| formula | case | functional | remark | result |
|---|---|---|---|---|
| the gas-phase dissociative electron attachment e⁻ + TiCl(NH2)3 → Ti(NH2)3⁻ + Cl | - | B2GP-PLYP-D3(BJ)//ωB97X-D3(BJ) | not checked against measurements; a ground state's spin is unsure | thermochemical threshold energy at 0 K 4.85 eV |
| SiH4 on GaN(0001) where there are three F to every four outermost Ga atoms | coverage 0.95 per nm², reacted: split into SiH3 (on F) and H (on Ga), 1 Si-H bond opened | r2SCAN+rVV10 | not checked against measurements; the slab has an unscreened polarization field; other products may be lower | reactive adsorption energy from the gas (negative if exothermic) -1.35 eV |